Calculated properties

Task: estimate the LAK on r²SCAN geometries result for an O atom (bonded to 1 In, 1 Ga and 1 Zn; 3.37 Å from the defect) at interstitial H (charge -1; as H on metal; nearest metals Zn at 1.6 Å, Ga at 1.9 Å, Zn at 2.7 Å, Zn at 3.0 Å and Zn at 3.6 Å) in glassy InGaZnO₄ (remark: such values missed their lab check; a learned potential made the glass; usually not the lowest form at this charge).
Answer: quadrupole coupling C_Q of ¹⁷O 3.84 MHz